Computed values

amorphous SiO2 with 4.1×10¹⁴ OH/cm², RuO4 adsorbed on a full inhibitor layer of trimethoxy(phenyl)silane (bound by SiPh(OMe)3 + H* → SiC8H11O2* + CH4O; 2.1 per nm²), 1.45 nm² cell / optB88-vdW//r2SCAN+rVV10 (remark: not checked against measurements; one patch of a glass that a learned potential made; the slab has a lower form) / adsorption energy for molecular (undissociated) adsorption, negative if favorable: -0.59 eV
bare tungsten(110), MoCl5 adsorbed on a full inhibitor layer of C6H6 (bound by C6H6 → C6H5* + ½ H2; 2.7 per nm²), 1.48 nm² cell / r2SCAN+rVV10 (remark: not checked against measurements; it binds more strongly between the inhibitors; the adsorbed precursor is ionized, so this holds only at about one per cell) / adsorption energy for molecular (undissociated) adsorption, negative if favorable: -1.83 eV